* 67SiO$_2$-27ZnO-6SrO glass (mol%): r2SCAN with HSE06's shift (remark: a learned potential made the glass) theoretical E$_{Tauc}$ 4.957 eV, n(633 nm) 1.584
* 52.2TiO$_2$-14.3Ta$_2$O$_5$-23.6ZrO$_2$-9.9Al$_2$O$_3$ glass (mol%): r2SCAN with HSE06's shift (remark: a learned potential made the glass) theoretical E$_{Tauc}$ 4.234 eV, n(633 nm) 2.181
* Ge$_{34}$Te$_{50}$Se$_{16}$ glass: r2SCAN with HSE06's shift (remark: a learned potential made the glass; this method failed a lab check: Tauc gap, between like materials) theoretical E$_{Tauc}$ 0.676 eV
* amorphous Ta74Ti26 oxide: r2SCAN with HSE06's shift (remark: a learned potential made the glass) theoretical E$_{Tauc}$ 4.408 eV, n(633 nm) 2.167
* amorphous Si53Mg47 oxide: r2SCAN with HSE06's shift (remark: a learned potential made the glass) theoretical E$_{Tauc}$ 5.798 eV, n(633 nm) 1.569
* 50Al$_2$O$_3$-50Ta$_2$O$_5$ glass (mol%): r2SCAN with HSE06's shift (remark: a learned potential made the glass) theoretical E$_{Tauc}$ 4.929 eV, n(633 nm) 1.904
* Y$_{0.69}$Si$_{0.18}$La$_{0.13}$O$_{1.06}$N$_{0.353}$ glass: r2SCAN with HSE06's shift (remark: a learned potential made the glass) theoretical E$_{Tauc}$ 3.770 eV, n(633 nm) 2.102
* Al$_{0.8}$B$_{0.2}$O$_{1.225}$N$_{0.183}$ glass: r2SCAN with HSE06's shift (remark: a learned potential made the glass) theoretical E$_{Tauc}$ 5.528 eV, n(633 nm) 1.705
* amorphous Ge44Se28Te28: r2SCAN with HSE06's shift (remark: a learned potential made the glass; this method failed a lab check: Tauc gap, between like materials) theoretical E$_{Tauc}$ 0.577 eV
* 69.3ZrO$_2$-22.9Ta$_2$O$_5$-7.8Y$_2$O$_3$ glass (mol%): r2SCAN with HSE06's shift (remark: a learned potential made the glass) theoretical E$_{Tauc}$ 4.954 eV, n(633 nm) 2.127
* amorphous Al53B47 oxide: r2SCAN with HSE06's shift (remark: a learned potential made the glass) theoretical E$_{Tauc}$ 6.715 eV, n(633 nm) 1.589
* amorphous Ge67Ta16Ti10Al7 oxide: r2SCAN with HSE06's shift (remark: a learned potential made the glass) theoretical E$_{Tauc}$ 4.925 eV, n(633 nm) 1.778
* 80SnO$_2$·20HfO$_2$ glass: r2SCAN with HSE06's shift (remark: a learned potential made the glass) theoretical E$_{Tauc}$ 2.763 eV, n(633 nm) 2.064
* 64.9HfO$_2$-19.6La$_2$O$_3$-15.5Al$_2$O$_3$ glass (mol%): r2SCAN with HSE06's shift (remark: a learned potential made the glass) theoretical E$_{Tauc}$ 5.534 eV, n(633 nm) 2.003
* 49.6HfO$_2$-22.6Ta$_2$O$_5$-20.3Al$_2$O$_3$-7.5La$_2$O$_3$ glass (mol%): r2SCAN with HSE06's shift (remark: a learned potential made the glass) theoretical E$_{Tauc}$ 4.976 eV, n(633 nm) 2.015
* amorphous Ge48Sb7Se30Te15: r2SCAN with HSE06's shift (remark: a learned potential made the glass; this method failed a lab check: Tauc gap, between like materials) theoretical E$_{Tauc}$ 0.431 eV
* 63.6SiO$_2$-13.6B$_2$O$_3$-22.7SrO glass (mol%): r2SCAN with HSE06's shift (remark: a learned potential made the glass) theoretical E$_{Tauc}$ 6.675 eV, n(633 nm) 1.531
* As$_{38}$Ge$_{27}$Se$_{35}$ glass: r2SCAN with HSE06's shift (remark: a learned potential made the glass; this method failed a lab check: Tauc gap, between like materials) theoretical E$_{Tauc}$ 1.139 eV
* amorphous Al53Ta47 oxide: r2SCAN with HSE06's shift (remark: a learned potential made the glass) theoretical E$_{Tauc}$ 4.977 eV, n(633 nm) 1.892
* amorphous As15Ge10Se69S6: r2SCAN with HSE06's shift (remark: a learned potential made the glass; this method failed a lab check: Tauc gap, between like materials) theoretical E$_{Tauc}$ 1.776 eV
* amorphous Ge35As24Te28Se13: r2SCAN with HSE06's shift (remark: a learned potential made the glass; this method failed a lab check: Tauc gap, between like materials) theoretical E$_{Tauc}$ 0.695 eV
* 71.8ZrO$_2$-19.9Y$_2$O$_3$-8.3Ta$_2$O$_5$ glass (mol%): r2SCAN with HSE06's shift (remark: a learned potential made the glass) theoretical E$_{Tauc}$ 5.006 eV, n(633 nm) 2.129
* 57ZrO$_2$·43HfO$_2$ glass: r2SCAN with HSE06's shift (remark: a learned potential made the glass) theoretical E$_{Tauc}$ 5.127 eV, n(633 nm) 2.168
* Hf$_{0.55}$Al$_{0.23}$Zr$_{0.22}$O$_{1.616}$N$_{0.18}$ glass: r2SCAN with HSE06's shift (remark: a learned potential made the glass) theoretical E$_{Tauc}$ 4.515 eV, n(633 nm) 2.110